As2BiHf3Ru3 (No. 143), +4.5% biaxial strain in the (0001) plane / DFT-PBEsol / electronic density of states near the Fermi level (within about 0.2 eV) 0.737 states/eV per atom / energy difference ΔE with respect to the unstrained lattice 46.90 meV atom⁻¹ / average of the two in-plane principal stresses (tension taken as positive) 8.637 GPa
In2O (No. 224) / DFT-PBE / electronic density of states near the Fermi level (within about 0.2 eV) 0.492 states/eV per atom